DFT results

1. C36H34N2NiO6 (space group P-1): r2SCAN+rVV10 shifted to the HSE06 gap principal refractive index at 589 nm (26° from b) 1.67, refractive index n for 589 nm light polarised at 53° to the c axis 1.94, refractive index n for 589 nm light polarised at 38° to the c axis 2.21
2. Sr2CaSbN (space group P4/mmm): r2SCAN+rVV10 in-plane (ab) electron effective mass 0.24 m₀, electron effective mass along the c axis 0.21 m₀
3. NiOCl (space group Pmmn): r2SCAN+U+rVV10 d_NN(Ni–O) 1.93 angstrom, d_NN(Ni–Cl) 2.27 angstrom
4. Cu4Se3Br (space group Pmn2_1): r2SCAN mean atomic volume 20.9 A^3/atom
5. NiV3O8 (space group P1): r2SCAN+U net magnetic moment μ 0.25 μ_B/atom
6. RbLa2CuSe3S (space group Cmcm): r2SCAN+rVV10 centroid of the occupied Cu 3d PDOS (E_VBM = 0) -1.48 eV, Se 4p electron count per atom (filled states) 4.8, centroid of the occupied Se 4p PDOS (E_VBM = 0) -2.14 eV, S 3p electron count per atom (filled states) 4.9, centroid of the occupied S 3p PDOS (E_VBM = 0) -2.60 eV
7. CaLaNi2Al4 (space group Amm2): r2SCAN modulus of rigidity 41.8 GPa, Young's modulus 105 GPa, Poisson ratio 0.26, crystallographic density D_x 4.34 g/cm3, bulk modulus under hydrostatic loading 69.8 GPa, A_U 0.87
8. Cr4SnGeC2 (space group P-6m2): r2SCAN largest sphere-integrated spin magnetisation 2.15 μ_B, energy of the lowest competing magnetic order relative to the lowest altermagnetic order -15 meV per magnetic atom
9. beta-MgCl2 (space group P-3m1): r2SCAN+rVV10 in-plane (ab) hole effective mass 5.2 m₀, hole effective mass along the c axis 0.65 m₀
10. Ta4Nb3Co6 (space group R-3m): r2SCAN N(E_F) with SOC 0.91 per eV per atom, SOC-corrected cohesive energy 6.02 eV per atom
11. BaY4Al5 (space group P4/mmm): r2SCAN plasma energy ħω_p 3.30 eV, v_F,rms 4.88 ×10⁵ m/s, interconnect figure of merit ρλ 24.2 ×10⁻¹⁶ Ω m², ω_p,min 1.94 eV, largest principal plasma frequency 3.80 eV, resistivity scaling figure of merit ρλ for the best axis 17.8 ×10⁻¹⁶ Ω m²
12. Ba4AuSe3 (space group Pm-3m): r2SCAN+rVV10 ΔH_f -1.90 eV per atom
13. Nb10Si7 (space group P-31m): r2SCAN hyperbolic window width 0.00 eV, average interband contribution to Im(ε) in the 800–2500 nm range 46
14. Sr5Ca5Mg2 (space group C2/m): r2SCAN average volume of strontium atoms by Bader partitioning 34.4 Å³, average volume of calcium atoms by Bader partitioning 44.6 Å³, average volume of magnesium atoms by Bader partitioning 68.4 Å³
15. TaVW4 (space group P4/mmm): r2SCAN R(450 nm) 54 %, R(550 nm) 53 %, R(633 nm) 56 %, R(650 nm) 57 %
16. KCu2F5 (space group Imma): r2SCAN+U energy above the convex hull 48 meV per atom, crystallographic density D_x 3.83 g/cm3